Computed values

RbK2I3 in P-3m1
functional: PET-MAD-S 1.6 (machine-learned potential)
B0: 11 GPa